crystal & symmetry & system & theory & remark & result \\
\hline
rutile germanium dioxide & P4$_{2}$/mnm, no. 136 & substitutional As impurity at the Ge site, charge 0, spin 1/2, about D2h symmetry, nucleus: Ge with 6 O at 1.87 to 1.92 Å, 2.9 Å from the atom with the most spin, mean of 2 alike & PBEsol on HSE06 geometries & this charge is never the stable one & integrated spin magnetization in the atom's Voronoi volume 0.009 electrons \\
3C-SiC & F-43m & Co on Si's site, 3C polytype, charge -1, spin 2, about D2d symmetry, nucleus: Si with 4 C at 1.85 to 1.90 Å, 3.07 Å from the atom with the most spin, mean of 4 alike & r2SCAN on HSE06 geometries & - & integrated spin magnetization in the atom's Voronoi volume 0.024 electrons \\
zincblende gallium arsenide & - & substitutional Ir impurity at the Ga site, charge +1, spin 1/2, about C3v symmetry, nucleus: As with 1 Ir at 2.40 Å and 3 Ga at 2.48 Å, 2.4 Å from the atom with the most spin & PBEsol on HSE06 geometries & sensitive to the k-mesh & integrated spin magnetization in the atom's Voronoi volume 0.135 electrons \\
monoclinic HfO2 & P21/c & Lu on Hf's site, charge +1, spin 1, about C1 symmetry, nucleus: Hf with 7 O at 2.05 to 2.19 Å, 3.84 Å from the atom with the most spin & DD-PBE0 on HSE06 geometries & a lower, rearranged state exists & integrated spin magnetization in the atom's Voronoi volume -0.018 electrons \\
c-silicon & - & Pt–S complex (Pt$_{\mathrm{Si}}$–S$_{\mathrm{Si}}$), charge 0, spin 1, about C3v symmetry, nucleus: Si with 4 Si at 2.36 Å, 3.8 Å from the atom with the most spin, mean of 6 alike & PBEsol on HSE06 geometries & the ground state is unsure; a mean over unlike nuclei or directions; not a gapped ground state in this method; sensitive to the k-mesh & integrated spin magnetization in the atom's Voronoi volume 0.031 electrons \\
wurtzite AlN & P63mc & Zr on Al's site next to interstitial H, charge -1, spin 1/2, about Cs symmetry, nucleus: Zr with 1 H at 1.85 Å and 5 N at 2.09 to 2.81 Å, part of the defect and with the most spin & HSE06 & - & integrated spin magnetization in the atom's Voronoi volume 0.520 electrons; s contribution to the site's PAW-sphere spin magnetisation 0.038 electrons; net p-electron spin within the atom's projector augmented-wave sphere -0.002 electrons; atomic d spin population ρ$_{d}$ (PAW sphere) 0.380 electrons; f-electron spin density integrated over the atomic PAW sphere 0.001 electrons \\
germanium-I & - & S–O complex (S$_{\mathrm{Ge}}$–O$_{\mathrm{i}}$), at the measured lattice, charge +1, spin 1/2, about C1 symmetry, nucleus: Ge with 3 Ge at 2.43 to 2.45 Å, with the most spin & HSE06 & - & integrated spin magnetization in the atom's Voronoi volume 0.425 electrons; s contribution to the site's PAW-sphere spin magnetisation 0.052 electrons; net p-electron spin within the atom's projector augmented-wave sphere 0.198 electrons; atomic d spin population ρ$_{d}$ (PAW sphere) -0.001 electrons \\
wurtzite gallium nitride & P6$_{3}$mc, no. 186 & substitutional W impurity at the Ga site, charge +1, spin 1, about C3v symmetry, nucleus: W with 4 N at 1.98 to 2.03 Å, part of the defect and with the most spin & HSE06 & - & integrated spin magnetization in the atom's Voronoi volume 1.455 electrons; s contribution to the site's PAW-sphere spin magnetisation 0.098 electrons; net p-electron spin within the atom's projector augmented-wave sphere 0.001 electrons; atomic d spin population ρ$_{d}$ (PAW sphere) 1.363 electrons; f-electron spin density integrated over the atomic PAW sphere -0.001 electrons \\
HfSiO4 & I41/amd & Co on Hf's site, charge -1, spin 2, about C2v symmetry, nucleus: Hf with 8 O at 2.10 to 2.28 Å, 3.49 Å from the atom with the most spin, mean of 2 alike & PBEsol on HSE06 geometries & - & integrated spin magnetization in the atom's Voronoi volume 0.003 electrons \\
ordered Hf$_{0.5}$Zr$_{0.5}$O$_{2}$ & Pc, no. 7 & Sr–vacancy complex (Sr$_{\mathrm{Hf}}$–V$_{\mathrm{O}}$), polar orthorhombic phase, Hf and Zr in alternate (001) planes, charge -1, spin 1/2, on the O site with 2 Hf and 1 Zr at a mean 2.11 Å, about C1 symmetry, nucleus: Sr with 7 O at 2.33 to 2.89 Å, part of the defect, 3.67 Å from the atom with the most spin & PBEsol on HSE06 geometries & - & integrated spin magnetization in the atom's Voronoi volume 0.150 electrons \\
β-silicon nitride & P6$_{3}$/m, no. 176 & substitutional Nb impurity at the Si site, charge 0, spin 1/2, about Cs symmetry, nucleus: Si with 4 N at 1.69 to 1.74 Å, 3.03 Å from the atom with the most spin, mean of 2 alike & HSE06 & - & integrated spin magnetization in the atom's Voronoi volume 0.009 electrons; s contribution to the site's PAW-sphere spin magnetisation 0.004 electrons; net p-electron spin within the atom's projector augmented-wave sphere 0.006 electrons; atomic d spin population ρ$_{d}$ (PAW sphere) 0.001 electrons \\
hexagonal lanthanum oxide & P$\bar{3}$m1, no. 164 & N–Si complex (N$_{\mathrm{O}}$–Si$_{\mathrm{La}}$), charge -1, spin 1/2, on the O site with 4 La at a mean 2.39 Å, about C1 symmetry, nucleus: La with 7 O at 2.41 to 2.94 Å, with the most spin & PBEsol on HSE06 geometries & this charge is never the stable one; the cell is far too small for this state & integrated spin magnetization in the atom's Voronoi volume 0.122 electrons \\
rutile tin dioxide & P4$_{2}$/mnm, no. 136 & Al–F complex (Al$_{\mathrm{Sn}}$–F$_{\mathrm{O}}$), charge +1, spin 1/2, about Cs symmetry, nucleus: Sn with 6 O at 2.03 to 2.24 Å, 2.24 Å from the atom with the most spin & HSE06 & - & integrated spin magnetization in the atom's Voronoi volume -0.006 electrons; s contribution to the site's PAW-sphere spin magnetisation -0.002 electrons; net p-electron spin within the atom's projector augmented-wave sphere -0.005 electrons; atomic d spin population ρ$_{d}$ (PAW sphere) -0.003 electrons; f-electron spin density integrated over the atomic PAW sphere 0.001 electrons \\
cubic Y2O3 & Ia-3 & Hf on Y's site next to Hf on Y's site, charge -1, spin 1/2, on the Y site with 6 O at a mean 2.28 Å and the Y site with 6 O at a mean 2.28 Å, about C1 symmetry, nucleus: Y with 6 O at 2.25 to 2.36 Å, 3.77 Å from the atom with the most spin & PBEsol on HSE06 geometries & - & integrated spin magnetization in the atom's Voronoi volume 0.143 electrons \\
zirconium silicate (ZrSiO$_{4}$) & I4$_{1}$/amd, no. 141 & La–La complex (La$_{\mathrm{Zr}}$–La$_{\mathrm{Zr}}$), charge +2, spin 2, about C2 symmetry, nucleus: Si with 4 O at 1.60 to 1.65 Å, 1.65 Å from the atom with the most spin, mean of 2 alike & HSE06 & the defect's images may have set the spin's place & integrated spin magnetization in the atom's Voronoi volume -0.010 electrons; s contribution to the site's PAW-sphere spin magnetisation -0.003 electrons; net p-electron spin within the atom's projector augmented-wave sphere -0.008 electrons \\
low quartz (silica) & - & S–Sn complex (S$_{\mathrm{O}}$–Sn$_{\mathrm{Si}}$), charge +3, spin 1/2, about C1 symmetry, nucleus: Sn with 3 O at 1.91 to 2.24 Å and 1 Si at 2.62 Å, part of the defect, 3.54 Å from the atom with the most spin & DD-PBE0 on HSE06 geometries & - & integrated spin magnetization in the atom's Voronoi volume 0.001 electrons \\